## Au3Pd-covered Re(0001) subjected to +0.8% strain at T = 90 °C
RPBE energies in a Boltzmann average over cells with 0 to 3 CO results
coverage of CO: 0.006 ML